Computed values

formula	space group	observed	method	remark	formation energy from the elements [eV/atom]
SrPt2Ga3	P6/mmm	-	mBEEF	-	-0.8
hexagonal zinc telluride	P6_3mc	ZnTe (F-43m): formation enthalpy -119.3 kJ/mol (298 K)	DFT (PBEsol)	-	-0.4
CoZn6MnN2	I4/mmm	-	DFT (r2SCAN)	doubtful: the cell isn't fully relaxed	0.2
Si3Ge5	Amm2	-	DFT (r2SCAN)	-	0.0
V2Ta3CN4	P3m1	-	DFT (LDA)	-	-1.3
Pb2Mg2PAs3	C2	-	DFT (PBEsol)	-	-0.1
Al2AsSb	P3m1	-	DFT (PBEsol)	-	-0.2
AuCaSr2	P4mm	-	PBEsol+D3(BJ)	doubtful: it includes the strain energy of another functional's geometry	-0.3
Ti3NbN4	Pmm2	-	DFT (PBEsol)	-	-1.5
InBN2	P-4m2	-	BLYP	doubtful: it includes the strain energy of another functional's geometry	0.0
CsBrF2	R-3m	-	vdW-DF-cx	-	-2.1
Cd2Pb2S3Se	R-3m	-	DFT (PBEsol)	-	-0.5
GeSi5C5Sn	P3m1	-	PET-MAD-S 1.6 (machine-learned potential)	-	0.2
BiPdBaO6	P312	-	DFT (PBEsol)	-	-1.2
Hg4MgS3Te2	I-4m2	-	DFT (r2SCAN)	-	-0.4
TlCaSeCl	R3m	-	DFT (r2SCAN)	doubtful: it includes the strain energy of another functional's geometry	-1.8